crystal, symmetry, case, functional, work function [eV]
(110)-oriented PtRh surface, "P4/mmm, No. 123", 9.6-Å-thick slab, PBE, 5.4